Computed values

[HSE06 + SOC] AgHg2AlS4 (I-42m), holes: Seebeck coefficient (1e+18 cm⁻³ doping, 300 K) = 703 μV/K, Seebeck coefficient (1e+19 cm⁻³ doping, 300 K) = 505 μV/K, Seebeck coefficient (1e+20 cm⁻³ doping, 300 K) = 309 μV/K, Seebeck coefficient (1e+21 cm⁻³ doping, 300 K) = 132 μV/K